[LAK on r2SCAN geometries] amorphous In-Zn-O with In:Zn = 2:1, O atom (bonded to 2 In and 2 Zn; 3.97 Å from the defect) at interstitial H (charge -1; as H on metal; nearest metals Zn at 2.0 Å, In at 2.0 Å, Zn at 2.0 Å, Zn at 2.3 Å and Zn at 3.1 Å) (remark: such values missed their lab check; a learned potential made the glass; it may ionize in a larger cell; usually not the lowest form at this charge): C_Q (e²qQ/h) of ¹⁷O = 2.66 MHz
[harmonic transition-state theory on r2SCAN+rVV10//rev-vdW-DF2] BH3(ads) → BH2(ads) + H(ads) on Mo(110) at a N(CH3)2 precoverage of 4.5 nm⁻², supercell area of 1.12 nm² (remark: the same calculation in rev-vdW-DF2 missed its lab check on clean surfaces' barriers; the layer rearranges into a higher form than its reference, and a lower one may exist): log10(k_1/s⁻¹), forward step, T = 200 °C = 12.8, log10(k_1/s⁻¹), forward step, T = 300 °C = 12.9, log10(k_1/s⁻¹), forward step, T = 400 °C = 13.0, log10 k_b (s⁻¹ per site, unit coverages) at 300 °C = 9.2
[ωB97X-D3(BJ)] ligand exchange between RhCl3 and SiH3N(CH3)2 to give Rh(N(CH3)2)Cl2 and SiH3Cl in the gas phase (remark: a ground state's spin is unsure): standard entropy of activation at 298 K (p° = 1 bar) on the triplet surface with respect to infinitely separated reactants = -185.3 J/(mol K), zero-point vibrational energy (ZPVE) contribution to the enthalpy of activation from the isolated reactants on the triplet surface = 6.1 kJ mol⁻¹
[LAK on r2SCAN geometries] Zn2SnO4 (P4122) with Hf replacing 12.5% of the Sn atoms, i.e. 1.5×10²¹ Hf atoms per cm³, periodically repeated neutral dopants, lattice constants fixed at the undoped r2SCAN values, no SOC (remark: not checked against measurements): valence-band shift ΔE_v relative to the undoped crystal, aligned at the host cores = -0.011 eV, spectral weight P_Km(k) of the valence band edge state = 99 %, Hf share of the VB edge = 0.1 %, change in CBM energy due to doping, with the host atom cores as reference = 0.147 eV, fraction of spectral weight preserved at the conduction band edge = 96 %, Hf character of the CBM = 1.0 %
[r2SCAN on r2SCAN+rVV10 geometries] hydroxylated (-111) surface of monoclinic HfO2 with 2.3 terminal and 2.3 bridging OH groups per nm², Br atom (bonded to Br, and to Hf of the surface) of intact adsorbed Br2, surface coverage 0.76 nm⁻² (remark: less sure, as electrons probably drifted into a level that the hole pulls down): Bader atomic charge q(Br) in the core-hole final state, hole charge counted = 0.44 e, adsorbate Bader electron gain in the core-hole state (overstates charge transfer) = 0.34
[LAK on r2SCAN geometries] amorphous Ga-Zn-O with Ga:Zn = 1:5, Zn atom (bonded to 4 O; to 5 O without the defect; 3.17 Å from the defect) at an O vacancy holding two H (charge +2; as one H on metal and a hydroxyl; the missing O was bonded to 1 Ga and 3 Zn; nearest metals Ga at 1.7 Å, Zn at 2.1 Å, Zn at 2.1 Å, Zn at 2.3 Å and Zn at 3.4 Å) (remark: such values missed their lab check; a learned potential made the glass): electric quadrupole interaction constant C_Q(⁶⁷Zn) = -16.5 MHz
[rev-vdW-DF2] reaction Ti(N(CH3)2)2Cl2* → Ti(N(CH3)2)Cl2* + N(CH3)2* on Al-terminated Al3Ti(110) precovered with 17.1 Al per nm², supercell area of 1.4 nm² (remark: this method missed its lab check on clean surfaces' barriers; no saddle was found on the path): apparent activation energy along the proposed path, relative to the reactant in the gas phase = -0.62 eV, highest energy along the proposed pathway minus the clean-surface value, both relative to the gas phase = 0.89 eV
[a mean-field microkinetic model on RPBE//rev-vdW-DF2 (worse than guessing on published processes)] thermal ALD of W from Cp2WH2 and O3 (precursor first) on W(110), doses: 10 Pa for 2 s then 100 Pa for 10 s, with 5 s purges (remark: this model missed its lab check; the growth of metal is probably false, as such processes give oxides; the precursor already loosens a ligand as it lands; the model has no sink for the precursor's carbon, so any that stays limits growth; saturation is unsure, as dense layers rebuild the surface; self-limited growth): net W deposition per ALD cycle at 400 °C = 1.4 atoms/nm²